Computed values

[HSE06-D3(BJ)//r2SCAN+rVV10 with a ωB97M-V cluster correction] α-cristobalite SiO2(101) with 4.9 single silanols per nm², etch step (*O)2SiF2 + CH3F(g) → (*O)SiF3 + *OCH3 (CH3F breaking the Si-O back bond; once the site has reacted with 1 HF), 1.63 nm² cell (remark: r2SCAN+rVV10 missed its lab check on barriers): activation barrier (from the adsorbed state) = 2.72 eV, transition-state energy (relative to the separated reactants) = 2.30 eV, reverse barrier = 2.55 eV
[r2SCAN+rVV10] fluorinated α-Al2O3(0001), with 15.3 F per nm², ligand transfer F* + HBr → Br* + HF, which hands Br to a top Al atom (originally bonded to 3 O and 3 F), 1.37 nm² cell (remark: this method missed its lab check on barriers; a lower path may exist): activation barrier (from the adsorbed state) = 3.45 eV, transition-state energy (relative to the separated reactants) = 3.29 eV, reverse barrier (from an intermediate) = 2.04 eV, overall barrier (largest rise from any state to a later one, desorption included) = 3.45 eV
[HSE06-D3(BJ)//r2SCAN+rVV10] amorphous Si3N4 with 4.3 NH2 and 4.3 NH per 100 Å² of surface, reaction [C2H3O2]* + Hf(OtBu)4 → OtBu* + [C2H3O2]Hf(OtBu)3 (Hf(OtBu)4 = tetrakis(tert-butoxo)hafnium) at a full inhibitor layer of acetic acid (bound by AcOH + NH2* → C2H3O2* + NH3; 4.3 per nm²), lateral cell area: 1.16 nm² (remark: not checked against measurements; a higher saddle may lie on the way; crowded by its periodic images; from a constrained structure, not a true saddle; its edge-sharing tetrahedra may be unusually reactive; one patch of a glass that a learned potential made; the slab has a lower form): activation barrier (from the adsorbed state) = 3.03 eV
[r2SCAN+rVV10] Si(111), with one OH on each top Si atom, etch step (*Si)3Si(OH) + HBr(g) → (*Si)3SiBr + H2O(g) (HBr replacing OH), 1.15 nm² cell (remark: this method missed its lab check on barriers; a higher saddle may lie on the way; the saddle covers only a later part of the step): activation barrier (from the start of the path) = 0.58 eV, transition-state energy (relative to the separated reactants) = -0.08 eV
[HSE06-D3(BJ)//r2SCAN+rVV10] H-covered Si(001)-2×1, with its top layer of Ge, reaction H* + H* → H2(g) (recombinative desorption) at the two atoms of one dimer (Ge-H and Ge-H), 2.36 nm² slab cell (remark: r2SCAN+rVV10 missed its lab check on barriers): activation barrier = 2.31 eV, reverse barrier (from the adsorbed products) = 0.88 eV
[ωB97M-V//r2SCAN+rVV10] amorphous HfO2 with 6.7 OH per nm², reaction O-H* + Hf(NEtMe)4 → O-Hf(NEtMe)3* + HNEtMe (Hf(NEtMe)4 = tetrakis(ethylmethylamido)hafnium) at a full inhibitor layer of acetylacetone (enol) (bound by Hacac + OH* → C5H7O2* + H2O; 3.3 per nm²), 1.19 nm² cell (remark: not checked against measurements; a surface atom is drawn up, over an unknown barrier; an unconfirmed saddle; crowded by its periodic images; one patch of a glass that a learned potential made): activation barrier (from the adsorbed state) = 1.94 eV
[ωB97M-V//r2SCAN+rVV10] β-ZrF4(100) with one added ZrF4 unit, ligand transfer F* + SiCl4 → Cl* + SiFCl3, which hands Cl to the added Zr atom (originally bonded to 6 F), 1.54 nm² cell (remark: r2SCAN+rVV10 missed its lab check on barriers): activation barrier (from the adsorbed state) = 0.67 eV, transition-state energy (relative to the separated reactants) = 0.21 eV, reverse barrier (from the adsorbed products) = 0.92 eV, overall barrier (largest rise from any state to a later one, desorption included) = 0.67 eV